Computed values

Within r²SCAN+rVV10, D022 NbAl3 (I4/mmm) (partner: Mg(0001)) is found to have an interfacial adhesion work W_adh with Mg(0001) at the r²SCAN+rVV10 level of 2.23 J m⁻² and a r2SCAN+rVV10 wetting ratio with Mg(0001) of 1.57. Within r²SCAN+rVV10, PtNd2Si3 (Fmmm) (partner: Mg(0001)) is found to have an interfacial adhesion work W_adh with Mg(0001) at the r²SCAN+rVV10 level of 1.58 J m⁻², a r2SCAN+rVV10 wetting ratio with Mg(0001) of 1.11 and an excess energy per unit area of the interface with magnesium (0001) at the r²SCAN+rVV10 level of 0.52 J m⁻².